Calculated properties

LDA run on PbIn4Ge3Te4 [Pm] (remark: doubtful: it includes the strain energy of another functional's geometry) finished: energy of mixing ΔE_mix (reference states: InGeTe and InPbTe, both in space group R-3m) = -1.839 meV/atom